Computed values

the reaction SiCl2N(CH3)2* → N(CH3)2* + SiCl2* on Ru/Si-terminated CsCl-type RuSi(110)
functional: RPBE//rev-vdW-DF2
activation energy (Ea) relative to the adsorbed reactant state: 0.86 eV

the reaction Rh(Cp)* → Rh* + (Cp)* on Rh(111)
functional: r2SCAN+rVV10//rev-vdW-DF2
remark: the same calculation in rev-vdW-DF2 missed its lab check; DFT didn't follow the whole path; the slab's lower magnetic state isn't used
activation energy (Ea) relative to the adsorbed reactant state: 0.66 eV

the reaction SiFN(CH3)2* → SiN(CH3)2* + F* on Si-terminated PtSi(011) (axes b < a < c)
functional: rev-vdW-DF2
remark: this method missed its lab check
activation energy (Ea) relative to the adsorbed reactant state: 0.86 eV

cyclo[CH(O)CHCHCHCHCH]_ads → cyclo[CCHCHCH(O)CHCH]_ads + H_ads at the molybdenum (110) surface
functional: rev-vdW-DF2
remark: this method missed its lab check
activation energy (Ea) relative to the adsorbed reactant state: 1.04 eV

elementary step SiH3* + * → SiH2* + H* on tetragonal MoSi2(112) with Si termination
functional: optB88-vdW//rev-vdW-DF2
remark: the same calculation in rev-vdW-DF2 missed its lab check; the saddle has no imaginary mode on a rigid slab
activation energy (Ea) relative to the adsorbed reactant state: 0.40 eV

CH2C(CH)CH2* → CH2C(C)CH2* + H* on Ru(10-15)
functional: r2SCAN+rVV10//rev-vdW-DF2
remark: the same calculation in rev-vdW-DF2 missed its lab check
activation energy (Ea) relative to the adsorbed reactant state: 0.02 eV

reaction cyclo[C(CH2CH3)(Si)CHCHCHCH]* → (EtCp)* + Si* on Ni/Si-terminated NiSi(010) (axes b < a < c)
functional: rev-vdW-DF2
remark: this method missed its lab check
activation energy (Ea) relative to the adsorbed reactant state: 0.53 eV

elementary step CH2NH* + * → CHNH* + H* on RuAl(100) with Al termination
functional: optB88-vdW//rev-vdW-DF2
remark: the same calculation in rev-vdW-DF2 missed its lab check
activation energy (Ea) relative to the adsorbed reactant state: 0.61 eV
ETS relative to the gas-phase reactant: -1.21 eV

the reaction COH* → OH* + C* on Si-terminated TaSi2(10-12)
functional: r2SCAN+rVV10//rev-vdW-DF2
remark: the same calculation in rev-vdW-DF2 missed its lab check
activation energy (Ea) relative to the adsorbed reactant state: 0.68 eV

Al–I bond scission on Al-terminated Al3Ti(110) (*Al(CH3CH(CH2)CH3)I2 → *Al(CH3CH(CH2)CH3)I + *I)
functional: RPBE//rev-vdW-DF2
remark: an adsorbate has partly split
activation energy (Ea) relative to the adsorbed reactant state: 0.01 eV

the reaction CH2CC* → CHCC* + H* on Al-terminated Al3Ta(110)
functional: optB88-vdW//rev-vdW-DF2
remark: the same calculation in rev-vdW-DF2 missed its lab check
activation energy (Ea) relative to the adsorbed reactant state: 1.17 eV

the reaction Ti(C6H6)(NH3)* → Ti(C6H6)* + NH3* on N/Ti-terminated TiN(100)
functional: rev-vdW-DF2
remark: this method missed its lab check; the saddle has no imaginary mode on a rigid slab
activation energy (Ea) relative to the adsorbed reactant state: 0.27 eV

the reaction Ti(CH3NCH2)(N(CH3)2)* → Ti(N(CH3)2)* + CH3NCH2* on Si/Ti-terminated C54-TiSi2(131) (axes a < b < c)
functional: rev-vdW-DF2
remark: this method missed its lab check; the barrier may be too low, as DFT didn't follow the whole path
activation energy (Ea) relative to the adsorbed reactant state: 1.59 eV

CF3C(O)CC(O)CF2O* → CF2C(O)CC(CF3)O* + O* on Cu(111)
functional: r2SCAN+rVV10//rev-vdW-DF2
remark: the same calculation in rev-vdW-DF2 missed its lab check
activation energy (Ea) relative to the adsorbed reactant state: 1.59 eV

scission of CH3NHCH2* into CH3NHCH* and H* on the (100) face of the δ phase of Ni2Si terminated by Ni (axes b < a < c)
functional: r2SCAN+rVV10//rev-vdW-DF2
remark: the same calculation in rev-vdW-DF2 missed its lab check
activation energy (Ea) relative to the adsorbed reactant state: 0.75 eV

the reaction CF3C(O)CC(CF3)O* → CF2C(O)CC(CF3)O* + F* on Al-terminated θ-CuAl2(001)
functional: r2SCAN+rVV10//rev-vdW-DF2
remark: the same calculation in rev-vdW-DF2 missed its lab check
activation energy (Ea) relative to the adsorbed reactant state: 0.02 eV

elementary step CH2* + * → CH* + H* on CoSi2(111) with Si termination
functional: r2SCAN+rVV10//rev-vdW-DF2
remark: the same calculation in rev-vdW-DF2 missed its lab check
activation energy (Ea) relative to the adsorbed reactant state: 1.81 eV

reaction Mo((CH3)3CN)2(N(CH3)2)2(NH3)* → Mo((CH3)3CN)2(HN(CH3)2)(N(CH3)2)(NH2)* on Mo/N-terminated β-Mo2N(001)
functional: RPBE//rev-vdW-DF2
remark: the program warned about an electronic state; only an estimate, as no saddle converged; further bonds break past the saddle
activation energy (Ea) relative to the adsorbed reactant state: 1.08 eV

splitting of Al(CH2CHCH2)(CH3)2* into Al(CH2CHCH2)(CH3)* + CH3* on the mixed aluminum/cobalt-terminated CoAl(110) surface
functional: r2SCAN+rVV10//rev-vdW-DF2
remark: the same calculation in rev-vdW-DF2 missed its lab check; a bond is so stretched that an adsorbate may be little more than its pieces; the path may not begin at the reactant's pose; the slab's lower magnetic state isn't used
activation energy (Ea) relative to the adsorbed reactant state: 0.22 eV

the reaction Co(Me-amd)2* → Co(CH3NC(CH3)NCH2)(Me-amd)* + H* on Co/Si-terminated CoSi(100), Me-amd: N,N'-dimethylacetamidinate
functional: rev-vdW-DF2
remark: this method missed its lab check; the barrier may be too low, as DFT didn't follow the whole path
activation energy (Ea) relative to the adsorbed reactant state: 0.71 eV
ETS relative to the gas-phase reactant: -4.14 eV

conversion of surface-bound cyclo[CH(SiCl3)CHCHCHCH] to surface-bound cyclo[CH(SiCl2)CHCHCHCH] and one chlorine adatom on the scandium/silicon-terminated (010) face of ScSi (cell edges c < a < b)
functional: r2SCAN+rVV10//rev-vdW-DF2
remark: the same calculation in rev-vdW-DF2 missed its lab check
activation energy (Ea) relative to the adsorbed reactant state: 0.21 eV
ETS relative to the gas-phase reactant: -1.65 eV

cyclo[CH(SiI2)CHCHCHCH]* → (Cp)* + SiI2* on RhSi(011) (Si termination, structure type MnP, b < a < c)
functional: RPBE//rev-vdW-DF2
activation energy (Ea) relative to the adsorbed reactant state: 0.90 eV

the reaction Ir(CO)* → Ir* + CO* on Ir(111)
functional: RPBE//rev-vdW-DF2
activation energy (Ea) relative to the adsorbed reactant state: 0.73 eV